DFT results

We ran HSE06 on ordered Mg0.2Zn0.8Se0.2Te0.8 [R3m] and found that its volume is 28.7 Å³ per atom.

We ran TASK on radium bismuth oxide (RaBi2O6) [P-31m] and found that its mean electron effective mass is 0.55 electron masses.

When Ga3AlB3N7 [R3m] is calculated with r2SCAN, the lattice constant a is 2.928 Å, the lattice constant c is 50.48 Å, the density is 4.874 g/cm³, the mean distance to the nearest neighbour is 1.686 Å, the shortest distance from Al to its first shell of neighbours is 1.833 Å and the longest distance from Al to its first shell of neighbours is 1.836 Å.

We ran MACE-MPA-0+D3(BJ) (machine-learned potential) on lithium magnesium gallium oxide (LiMgGaO3) [Imm2] and found that its bulk modulus is 156 GPa.

We ran PBEsol on PtZnAu2 [I4/mmm] and found that its transverse speed of sound in a polycrystal is 1.587 km/s and its elastic Debye temperature is 213.1 K.

We ran r2SCAN on Ca2ScIO6 [R3] and found that its lowest optical phonon at the zone centre (negative if imaginary) is 94.31 cm⁻¹.

We ran vdW-DF on strontium iridium rhodium nitride (Sr2IrRhN2) [Pmmm] (remark: without LO-TO splitting) and found that its highest zone-center phonon frequency is 818 cm⁻¹.

When CdCN2 (cadmium carbodiimide) [R-3m] ((0001) in-plane biaxial strain of +1%) is calculated with r2SCAN+D3(BJ)-ATM, the static dielectric constant is 11.0.

We ran r2SCAN on Ca2AuCu intermetallic [P4/mmm] and found that its formation energy is -0.41 eV per atom.

We ran SCAN+rVV10 on Au2TiAl intermetallic [Fm-3m] (lattice fixed to that of Zr2TiAl) and found that its density of states within about 0.2 eV of the Fermi level is 0.501 states/eV per atom and its mean Fermi velocity is 4.517 10⁵ m/s.

We ran PBEsol on CuGa2AsSe2 [I-4m2] (remark: doubtful) and found that its lattice thermal conductivity along the c axis at 300 K is 8.467 W/(m K).

When ordered Zr2Si0.75Ge0.25 [P422] is calculated with r2SCAN, the density of states within about 0.4 eV of the Fermi level is 0.497 states/eV per atom, the highest zone-centre vibration of the computed cell is 332.9 cm⁻¹ and the energy of mixing from Zr2Si and Zr2Ge in the I4/mcm structure is 1.218 meV/atom.

We ran HSE06 on ordered Ga0.5Al0.5O [R-3m] (under uniaxial strain of +1.2% in the [1-100] direction) (remark: doubtful) and found that its calculated smallest direct gap is 1.036 eV.

We ran LDA on SrSnSeO6 [P312] and found that its hole mass (harmonic mean over directions) is 4.343 m_e.

When hafnium niobium oxide (HfNbO4) [I-4m2] (under an applied pressure of 16 GPa) is calculated with vdW-DF3-opt2, the density of states within about 0.2 eV of the Fermi level is 0.507 states/eV per atom.

We ran r2SCAN+D3(BJ) on chalcopyrite BeSiAs2 [I-42d] and found that its calculated band gap is 1.32 eV.

When HgSb2Se2Cl2 [C2/m] is calculated with HSE06, the calculated band gap is 1.28 eV.

We ran r2SCAN on NbMo4Pt2Cu intermetallic [P-4m2] and found that its volume is 15.4 Å³ per atom.

We ran PBEsol on LaPt2Zn2 [P4/mmm] and found that its bulk modulus is 124 GPa.

We ran LAK on Ba2Au intermetallic [R-3m] (lattice fixed to that of Ba2Pt) and found that its calculated band gap is 0.00 eV.

When ordered Mg0.6Zn0.4S [R3m] (lattice fixed to that of Cd3Zn2S5) is calculated with PBEsol (remark: without LO-TO splitting), the highest zone-center phonon frequency is 379 cm⁻¹.

We ran PBEsol on HfTiZn intermetallic [P4/nmm] and found that its volume is 17.4 Å³ per atom.

When calcium tungsten nitride (Ca3W2N6) [I4/mmm] is calculated with HSE06, the density of states within about 0.4 eV of the Fermi level is 0.056 states/eV per atom.

We ran CHGNet 0.3.0 (machine-learned potential) on L12 Ni3Ge [Pm-3m] ((111) in-plane biaxial strain of -4.5%, no out-of-plane cell relaxation) and found that its energy relative to the unstrained cell is 67.77 meV/atom and its mean in-plane stress, positive in tension is -25.17 GPa.

When lithium scandium bismuth telluride (Li2ScBiTe4) [P2/m] is calculated with HSE06, the calculated band gap is 1.78 eV.

We ran r2SCAN+SOC on sodium silver aluminum chloride (NaAg2AlCl6) [R3] and found that its mean electron effective mass is 0.37 electron masses.

When Pt5Rh intermetallic [P-62m] is calculated with PBEsol, the density is 20.07 g/cm³, the mean distance to the nearest neighbour is 2.714 Å, the lattice constant a is 4.718 Å, the lattice constant c is 4.630 Å and the mean distance from the Rh site to its 12 nearest neighbours is 2.758 Å.

When HfW2SiC4 [P3m1] is calculated with r2SCAN, the lowest optical phonon at the zone centre (negative if imaginary) is 69.67 cm⁻¹.

When LaSc3GaN5 [R3m] is calculated with r2SCAN, the lowest optical phonon at the zone centre (negative if imaginary) is 41.88 cm⁻¹ and the lattice thermal conductivity across the c axis at 300 K is 2.333 W/(m K).

When cesium potassium palladium hydride (CsKPdH2) [I4mm] is calculated with PET-MAD-S 1.6 (machine-learned potential), the lowest optical phonon at the zone centre (negative if imaginary) is 51.49 cm⁻¹.

We ran r2SCAN on RbLaSSe [R3m] and found that its density is 4.277 g/cm³, its mean distance to the nearest neighbour is 3.082 Å, its lattice constant a is 4.389 Å, its lattice constant c is 23.42 Å and its mean distance from the Rb site to its 6 nearest neighbours is 3.445 Å.

We ran PBEsol on CaZnOTe [P6_3mc] (remark: without LO-TO splitting) and found that its highest zone-center phonon frequency is 570 cm⁻¹.